At the r2SCAN meta-GGA level, an O atom (bonded to 1 In and 3 Zn at 1.95 to 2.12 Å) in amorphous InGaZnO4 (cooled at 270 K/ps) (defect-free, quenched sample 7) (remark: such values missed their lab check; a learned potential made the glass) shows a nuclear quadrupole coupling constant C_Q of ¹⁷O of 3.76 MHz and an asymmetry ηQ of the quadrupole coupling tensor of 0.14.